{"formula": "decomposition of surface-bound CH₃O to surface-bound CH₃ and oxygen adatom on Mo(321)", "xc": "r²SCAN+rVV10//rev-vdW-DF2", "remark": "the same calculation in rev-vdW-DF2 missed its lab check", "activation energy from the adsorbed reactant [eV]": 1.45}
{"formula": "interstitial O in amorphous Ga-Zn oxide (Ga:Zn = 1:5)", "case": "at a site where it rests at charge 0 as a peroxide ion, with O bonded to Zn at 2.03 Å, Zn at 2.04 Å, and O bonded to Zn at 1.90 Å, Zn at 2.16 Å", "xc": "DD-PBE0", "remark": "a learned potential made the glass; not checked against measurements, and a related check on crystals missed; one site in one model", "(0/2-) thermodynamic transition level below the conduction band edge [eV]": 1.82, "(0/2-) thermodynamic transition level above the valence band edge [eV]": 1.78}
{"formula": "the Σ3 (55-1)/(117)[1-10] asymmetric tilt grain boundary in rock-salt MgO", "xc": "PBEsol", "remark": "from thin grains and few k-points, so it can be tenths of an eV off; the two grains' band edges are offset, which narrows the gap", "highest filled level measured from the bulk valence band maximum [eV]": 0.29, "lowest unoccupied state energy referenced to the bulk conduction-band minimum [eV]": -1.02}
{"formula": "clean NiSi(010) (Pnma setting, b the shortest axis)", "case": "N atom (bonded to H, C and N, and to Ni of the surface) of intact adsorbed benzotriazole, 0.89 nm⁻² coverage", "xc": "r²SCAN+rVV10", "remark": "the thin slab distorts; the surface is metastable, as it has a lower form", "d_N-H [Å]": 1.02, "d_N-C [Å]": 1.43, "nitrogen–nitrogen bond length [Å]": 1.48, "N–Ni bond length to the surface [Å]": 2.13, "height h above the top non-H atom of the adsorbate-free slab [Å]": 1.8}
{"formula": "Cu substituting for Si at the Σ13 (510)[001] symmetric tilt grain boundary in diamond-cubic Si", "case": "most stable site, charge 0, one solute atom per 1.51 nm²", "xc": "r2SCAN", "minimum Cu-Si distance from the solute [Å]": 2.29, "q_Bader of the Cu solute [e]": -0.36, "Hirshfeld-projected local moment on the Cu impurity atom [μB]": 0.15, "copper solute atomic volume from Voronoi analysis [Å³]": 19.4}
{"formula": "amorphous SiO₂ with a surface OH density of 4.1 nm⁻²", "case": "band of the O-H stretch of hydrogen-bonded OH bonded to Si (the lower in wavenumber of 2 such; one mode per cell) at the reacting site after the step O-H* + SiMe3Cl → O-SiMe3* + HCl, A_cell = 1.5 nm²", "xc": "PBEsol", "remark": "such values missed their lab check in r2SCAN+rVV10; one small patch, and a learned potential made the glass; the product may have lower forms", "harmonic frequency [cm⁻¹]": 3144}
{"formula": "O_i close to the Si(001)–Si₄O₅N₂ boundary", "case": "5.0 Å into the amorphous Si4O5N2 from interface 2, bonded to 1 N + 1 Si at charge 0, bonded to 2 Si at charge -2", "xc": "HSE06", "remark": "one site in one model; its depth differs with its charge", "total spin magnetization in charge state -2 [μB]": 0.00, "d(O–Si), shortest bond of the O atom, q = -2 [Å]": 1.657, "IAO charge of the O atom, charge state -2 [e]": -0.95}
{"formula": "InGaZnO₄ in the amorphous phase", "case": "O atom (bonded to 3 Ga and 1 Zn; 3.86 Å from the defect) at interstitial H (charge -1; as a hydroxyl; nearest metals Ga at 2.3 Å, In at 2.4 Å, Ga at 2.4 Å, Ga at 2.6 Å and In at 3.0 Å)", "xc": "HSE06 on r²SCAN geometries", "remark": "such values missed their lab check; a learned potential made the glass; metals trap two of the electrons, and in HSE06 such forms are almost never as stable as charge +1; includes a lasting rearrangement of the glass", "¹⁷O C_Q [MHz]": -3.21}
{"formula": "Si substituting for Al at the Σ3 (112)[1-10] symmetric tilt grain boundary in CsCl-type NiAl", "case": "2.49 solute atoms per nm²", "xc": "r²SCAN + Landauer transport", "remark": "this method missed its lab check on pure metals' clean boundaries; may not be converged", "increase in resistance-area product over the clean boundary [fΩ m²]": 0.041, "specific resistance [fΩ m²]": 0.332, "mean reflection coefficient for electrons [%]": 25.8, "area-normalised Landauer conductance, G/A [×10¹⁵ S/m²]": 0.7772}
{"formula": "Au_4 cluster on the clean m-HfO₂(1̄11) surface", "xc": "r²SCAN+rVV10", "remark": "this method missed its lab check; reactions weren't searched for, so a lower one may exist", "energy of a surface-bond-breaking form relative to the ground-state intact form [eV]": 0.02}
{"formula": "hexagonal SiC (4H, P6₃mc) with 1.3×10²¹ Sn atoms/cm³ occupying 2.78% of the C positions", "case": "neutral impurity under periodic boundary conditions, hexagonal-layer site surrounded by 4 Si, site-symmetry group 3m, cell held at the undoped r2SCAN lattice, without spin-orbit coupling", "xc": "HSE06 on r²SCAN geometries", "remark": "not checked against measurements; another form is close in energy, and other methods may prefer it", "conduction band velocity normalized to the undoped band's at the level one electron per dopant would reach (corrected for the dopant array's band folding)": 0.99, "unfolded CB spectral weight at E_F assuming 1 e⁻ per dopant [%]": 84, "Sn contribution to the conduction band at the energy reached by filling it with one electron per dopant [%]": 4.5, "contribution of the replaced host atom to the conduction band before doping, at the Fermi level for one electron per dopant [%]": 0.7}
{"formula": "F-43m InAs containing 6.6×10²⁰ cm⁻³ of Be_In defects (3.7% of In sites)", "case": "periodic impurity array (q = 0), undoped r2SCAN+rVV10 latt. params., w/o SOC", "xc": "TASK on r²SCAN geometries", "remark": "not checked against measurements", "Fermi level position below the valence band maximum [eV]": 0.198, "distance of the Fermi level below the bottom of the conduction band [eV]": 0.897}
{"formula": "solid Al2(tmeda)(Me)6", "case": "molecular solid, space group: P21/c, formula units per primitive cell: 2", "xc": "r²SCAN-D4//rev-vdW-DF2", "remark": "the same calculation in rev-vdW-DF2 missed its lab check on differences between like compounds; melting and decomposition are ignored; this method overstates metal-organics' vapor pressures, on average over tenfold; a very soft mode may overstate the entropy and pressure", "base-10 logarithm of the vapor pressure in Pa at 25 °C": -2.7, "base-10 logarithm of the vapor pressure in Pa at 100 °C": 1.6, "base-10 logarithm of the vapor pressure in Pa at 150 °C": 3.5, "base-10 logarithm of the vapor pressure in Pa at 200 °C": 5.1, "subl. temp. (VP = 1 mmHg) [K]": 386}
{"formula": "hafnium nitride", "sg": "Fm3̄m", "case": "Al-on-N substitution", "xc": "PBEsol on r²SCAN geometries", "remark": "not checked against measurements", "Al impurity formation energy, referenced to bulk Al and N₂ [eV]": 8.57}
{"formula": "Ga(OH)₂(H₂O)-PH₂ + HO₂⁻ reaction in aqueous solution (Ga–P bond oxidation, GaP cluster model)", "case": "stepwise oxidative pathway, 1 M etchant, 3 added explicit waters", "xc": "LC-ωPBE-D3(BJ)/SMD//B3LYP-D4", "remark": "this method missed its lab check; includes the metal's uptake of water; the metal may hold too few waters", "G_rel of the product complex (25 °C, reference: infinitely separated reactants) [kJ mol⁻¹]": -392.6}
{"formula": "tungsten", "sg": "Im3̄m", "case": "Cu substitutional", "xc": "PBEsol on r²SCAN geometries", "remark": "not checked against measurements", "E_sol(Cu) vs. bulk Cu [eV]": 1.43}
{"formula": "amorphous Si₃N₄ with 4.3 NH₂ and 4.3 NH per 100 Å² of surface", "case": "reaction N-H* + HfI4 → N-HfI3* + HI at a full inhibitor layer of acetic acid (bound by AcOH + NH2* → C2H3O2* + NH3; 4.3 per nm²), less one molecule per cell,, slab cell with a surface area of 1.16 nm²", "xc": "optB88-vdW//r²SCAN+rVV10", "remark": "not checked against measurements; its edge-sharing tetrahedra may be unusually reactive; one patch of a glass that a learned potential made; the slab has a lower form", "transition-state energy relative to the separated reactants [eV]": -0.16, "activation barrier from the adsorbed state [eV]": 1.61, "transition-state energy difference between the inhibited and uninhibited surfaces (inhibited − uninhibited, each at its best site) [eV]": 1.17, "ΔE_rxn (separated reactants → separated products) [eV]": -0.62}
{"formula": "an isolated pair of neutral As and Ta atoms", "case": "lowest electronic state found, relative to the separate atoms", "xc": "scalar-relativistic Hartree-Fock", "remark": "not checked against measurements; lacks spin-orbit coupling, which matters here", "interatomic potential energy U(r) at r = 1 Å [eV]": 189.5, "interatomic potential energy U(r) at r = 1.1 Å [eV]": 122.0, "interatomic potential energy U(r) at r = 1.2 Å [eV]": 79.21, "interatomic potential energy U(r) at r = 1.3 Å [eV]": 51.60, "interatomic potential energy U(r) at r = 1.4 Å [eV]": 33.77, "interatomic potential energy U(r) at r = 1.5 Å [eV]": 22.12}
{"formula": "clean copper (111) surface", "case": "reaction RuO4 → RuO3* + O* at a full inhibitor layer of iodoethane (bound by EtI → C2H5* + I*; 2.7 per nm²), less one molecule per cell,, 10 Pa gas pressure, 1.48 nm² cell", "xc": "transition-state theory on optB88-vdW//r²SCAN+rVV10", "remark": "not checked against measurements; with estimated vibrations", "Arrhenius activation energy E_a with the adsorbed state as initial state, T = 250 °C [eV]": 0.79, "base-10 logarithm of the unimolecular rate constant from the adsorbed state in s⁻¹ at 250 °C": 5.6, "log10(k_rev/s⁻¹) at 250 °C": 10.2, "log10 of the gross forward rate per site in s⁻¹ at 250 °C, not corrected for the reverse reaction": 4.2}
{"formula": "4H-SiC", "sg": "P63mc", "case": "B on C's site next to B on C's site, 4H polytype, charge -1, spin 1/2, on the quasi-cubic site of C and the quasi-cubic site of C, about Cs symmetry, nucleus: Si with 2 C at 1.87 to 1.88 Å and 2 B at 1.96 Å, 1.96 Å from the atom with the most spin", "xc": "PBEsol on HSE06 geometries", "Voronoi spin population of the atom [electrons]": 0.089}
{"formula": "amorphous In-Ga-Zn oxide (In:Ga:Zn = 2:1:1)", "case": "In atom (bonded to 6 O; 2.67 Å from the defect) at interstitial H (charge +1; as a hydroxyl; nearest metals Ga at 2.3 Å, Zn at 2.5 Å, In at 2.7 Å, Ga at 2.7 Å and Zn at 2.8 Å)", "xc": "HSE06 on r²SCAN geometries", "remark": "such values missed their lab check, which had only other elements; a learned potential made the glass", "nuclear quadrupole interaction constant C_Q(¹¹⁵In) [MHz]": -171}
{"formula": "NH₃-aided aqueous reaction of water with the Ta₂O₅ model cluster TaO(OH)₂-OTaO(OH)₂ that breaks the Ta–O bond", "case": "hydrolysis reaction, 3 additional explicit waters, etchant concentration 1 mol/L", "xc": "LC-ωPBE-D3(BJ)/SMD//B3LYP-D4", "remark": "this method missed its lab check; in ωB97M-V/SMD it lies below a neighboring minimum, so is no barrier from that side; includes the metal's uptake of water; the metal may hold too few waters; forms with a further bridge, which can be much lower, were left out", "transition-state Gibbs energy with respect to the separated reactants (Ta–O scission, 25 °C) [kJ mol⁻¹]": -32.7}
{"formula": "gaseous Zn(CH2Ph)Cl", "case": "name: (benzyl)chlorozinc", "xc": "binary-encounter-Bethe (BEB) theory on Hartree-Fock orbitals with an ωB97M-V threshold", "remark": "not checked against measurements", "σ_ion (total, electron impact, 70 eV) [Å²]": 20.4, "σ_ion (total, electron impact, 100 eV) [Å²]": 19.9, "σ_ion (total, electron impact, 200 eV) [Å²]": 16.0, "σ_ion (total, electron impact, 500 eV) [Å²]": 9.68, "σ_ion (total, electron impact, 1000 eV) [Å²]": 5.98}
{"formula": "decomposition of surface-bound CH₃CH to surface-bound CH₂CH and hydrogen adatom on Pt(111)", "xc": "harmonic transition-state theory on r²SCAN+rVV10//rev-vdW-DF2", "remark": "the same calculation in rev-vdW-DF2 missed its lab check on barriers", "log10 of the forward rate constant in s⁻¹ at 200 °C": 8.6, "log10 of the forward rate constant in s⁻¹ at 300 °C": 9.3, "log10 of the forward rate constant in s⁻¹ at 400 °C": 9.8, "log10 of the reverse rate constant in s⁻¹ at 300 °C, per site at unit coverages": 5.5}
{"formula": "gaseous SnH2(OH)2", "case": "name: dihydridodihydroxotin", "xc": "ωB97X-D3(BJ)", "Hirshfeld partial charge on tin [e]": 0.62, "q_Hirshfeld of each terminal H on the central Sn [e]": -0.07, "Hirshfeld (stockholder) charge on each hydroxo group [e]": -0.24}
{"formula": "titanium disilicide", "sg": "Fddd", "case": "diffusion of interstitial H, at the highest-energy saddle point for 3D diffusion, H coordinated by 2 Si and 1 Ti", "xc": "r2SCAN", "vibrational quantum of H for the lower of two modes orthogonal to the reaction coordinate (rigid host) [meV]": 154, "energy ħω of the higher of the two H modes transverse to the diffusion path (frozen lattice) [meV]": 209}
{"formula": "PH3 adsorbed on Si-terminated CoSi2(111)", "xc": "detailed balance with unit sticking on optB88-vdW//rev-vdW-DF2", "remark": "the same calculation in rev-vdW-DF2 missed its lab check on binding energies", "log10 k_des(200 °C) in s⁻¹": 5.2, "log10 k_des(300 °C) in s⁻¹": 7.2, "log10 k_des(400 °C) in s⁻¹": 8.5}
{"formula": "oxygen vacancy with incorporated nitrogen near the interface between amorphous HfO₂ and the amorphous In₂O₃ beneath it", "case": "d_int = 0.0 Å (in a-HfO₂, from interface #1)", "xc": "HISS", "remark": "one site in one model; a lower structure may be missing; includes a wider rearrangement of the stack; not checked against measurements", "passivation reaction energy at the midgap Fermi level of amorphous In₂O₃, chemical potential set by N₂ molecules (negative if exothermic) [eV]": 1.14, "ΔE of the reaction defect + NH₃ → passivated defect + 3/2 H₂ at E_F = midgap of amorphous In₂O₃ (ΔE < 0 exothermic) [eV]": 2.37}
{"formula": "gas-phase dissociative ionization e⁻ + YCl3(OMe2) → YCl2(OMe2) + Cl⁺ + 2 e⁻", "xc": "r²SCAN-D4//ωB97X-D3(BJ)", "remark": "not checked against measurements", "reaction threshold energy from thermochemistry at 0 K [eV]": 18.62}
{"formula": "the first transition state in the aqueous cleavage of the Si-O bond of Si(OH)2-O in the ring Si(OH)2O(Si(OH)2O)2 (a cluster model of strained SiO2) by water", "case": "3 further explicit waters, in pure water, associative path; at this point: Si-O forms and 2 H transfers", "xc": "ωB97M-V/SMD//B3LYP-D4", "Wiberg bond order between the central Si and the leaving O": 0.62, "partial charge on the central Si from IAO population analysis [e]": 1.87, "leaving O atom charge (IAO) [e]": -1.02, "Wiberg index for the partially formed Si-O bond": 0.51}
{"formula": "gas-phase reaction RhCl(PF₃)₂ + HI → RhI(PF₃)₂ + HCl", "xc": "collision theory for hard spheres 5 Å across", "remark": "not checked against measurements; no saddle was found, and the real rate may be far lower", "log10 k_∞ at 100 °C (upper limit, k_∞ in cm³ molecule⁻¹ s⁻¹)": -9.6, "log10 k_∞ at 200 °C (upper limit, k_∞ in cm³ molecule⁻¹ s⁻¹)": -9.6, "log10 k_∞ at 300 °C (upper limit, k_∞ in cm³ molecule⁻¹ s⁻¹)": -9.5, "log10 k_∞ at 400 °C (upper limit, k_∞ in cm³ molecule⁻¹ s⁻¹)": -9.5}
{"formula": "clean InN(10-10)", "case": "reaction Be (adatom) + In (top layer) → Be (top layer) + In (adatom) (an adatom's exchange into the top layer), 1.61 nm² cell", "xc": "transition-state theory on r²SCAN+rVV10", "remark": "not checked against measurements; a carrier lies partly on the slab's underside", "log₁₀ of the first-order rate constant for barrier crossing at 400 °C, in s⁻¹": 7.9, "log₁₀ of the first-order rate constant for barrier crossing at 550 °C, in s⁻¹": 8.8, "log₁₀ of the first-order rate constant for barrier crossing at 700 °C, in s⁻¹": 9.5}